Simulation summary

monoclinic Ge$_2$SnSSe$_2$ (space group C2), ordered C2 structure with 56% unlike-atom pairs | r2SCAN meta-GGA | enthalpy of formation -0.2 eV atom⁻¹
rhombohedral In$_2$SnSe$_4$ (space group R-3m) | PET-OMat-S (machine-learned potential) (remark: doubtful: it includes the strain energy of another functional's geometry) | enthalpy of formation -0.5 eV atom⁻¹